Computed values

| Crystal | System | Theory | Remark | Result |
|---|---|---|---|---|
| TiN(111), with a full layer of O in the places of the next N, and H on one O in three | reaction Ru(dmbd)(CO)3 → Ru(dmbd)(CO)2* + CO (Ru(dmbd)(CO)3 = tricarbonyl(2,3-dimethylbutadiene)ruthenium), 0.93 nm² cell | r²SCAN+rVV10 | not checked against measurements | reaction energy from the separated reactants to the separated products 1.79 eV |
| bare W(110) | reaction C5H15N2Si* → CH3* + C4H12N2Si* at a full inhibitor layer of tris(dimethylamino)(methyl)silane (bound by SiMe(NMe2)3 → SiC5H15N2* + C2H6N*; 1.3 per nm²), 1.48 nm² cell | rev-vdW-DF2//r²SCAN+rVV10 | r2SCAN+rVV10 missed its lab check on layers' densities and losses; a higher saddle may lie on the way | energy barrier to reaction 1.13 eV |
| a-HfO<sub>2</sub> with 6.7 F/nm² | reaction HfCp(NMe2)3 → Hf(C5H5)(NMe2)2* + NMe2* (HfCp(NMe2)3 = (cyclopentadienyl)tris(dimethylamido)hafnium), simulation cell cross-section 1.19 nm² | HSE06-D3(BJ)//r²SCAN+rVV10 | not checked against measurements; one patch of a glass that a learned potential made; the slab has a lower form | ΔE<sub>r</sub> for forming the adsorbed products from the non-interacting reactants, with the surface annealed -2.61 eV |
| a-Al<sub>2</sub>O<sub>3</sub> (7.2 OH/nm²) | reaction O-H* + MoF6 → O-MoF5* + HF at a full inhibitor layer of (dimethylamino)trimethylsilane (bound by SiMe3(NMe2) + H* → SiC3H9* + C2H7N; 2.7 per nm²), less one molecule per cell,, simulation cell cross-section 1.11 nm² | optB88-vdW//r²SCAN+rVV10 | not checked against measurements; one patch of a glass that a learned potential made; the slab has a lower form | E<sub>TS</sub>(inhibited) − E<sub>TS</sub>(uninhibited), each at its best site 0.25 eV |